| compound | symmetry | functional | result |
|---|---|---|---|
| Sr2PbTeO6 | C2/m | DFT-HSE06 | cell volume per atom 15 Å³ per atom |
| Ce<sub>3</sub>Au<sub>2</sub>Sb<sub>3</sub> | P6<sub>3</sub>/mmc | DFT-r2SCAN | total magnetic moment per atom 0.1 μB per atom |